Simulation summary

Compound; Space group; Case; Functional; Electronic density of states near the Fermi level (within about 0.4 eV) [states/eV per atom]; Energy relative to the unstrained structure [meV per atom]; Average of the two in-plane principal stresses (tension taken as positive) [GPa]
Ta4Co7Cu; C2/m; +1% biaxial strain in the (100) plane; PBEsol; 1.352; 3.626; 4.877